First-principles data

DFT-r2SCAN predicts that BeZn2P2 (P4_2/nmc, #137) has a Young's modulus E of 115 GPa. r2SCAN+rVV10 with HSE06 band edges predicts that cubic Mg3NF3(100)/trigonal CaMg2N2(0001) has a hole barrier from Mg3NF3 into CaMg2N2 of -1.67 eV and an electron barrier from CaMg2N2 into Mg3NF3 of 0.506 eV. r2SCAN+rVV10 with HSE06 band edges predicts that P63mc BeO(10-10) on R-3m CuAlO2(11-20) has a hole barrier from BeO into CuAlO2 of -3.15 eV and an electron barrier from CuAlO2 into BeO of 2.95 eV. r2SCAN+rVV10 with HSE06 band edges predicts that hexagonal LaZn5(11-21) on an orthorhombic AlGaN2(010) [wurtzite (10-10)] substrate (remark: this method failed a lab check: a barrier's change between two metals on one substrate) has a barrier height ΦBn of 2.11 eV and a barrier height ΦBp of 2.28 eV.